First-principles data

## 4H-SiC in P63mc, Ga on Si's site next to interstitial O, 4H polytype, charge 0, spin 1/2, on the quasi-cubic site of Si, about Cs symmetry, nucleus: C with 4 Si at 1.86 to 1.90 Å, 2.83 Å from the atom with the most spin, mean of 2 alike
PBEsol on HSE06 geometries results
carbon-13 contact hyperfine coupling: 19.0 MHz
b(¹³C) (where A∥ = a + 2b): 4.11 MHz
integrated spin magnetization in the atom's Voronoi volume: 0.040 electrons